Computed values

DD-r2SCANH with spin-orbit coupling gives Rb2Y3BO4N2 (P63/mmc) a calculated band gap E_g of 5.36 eV. DFT (r2SCAN) gives SrSc2Hf2Sb2S (I4/mmm, no. 139) a volume of 23.8 A^3/atom.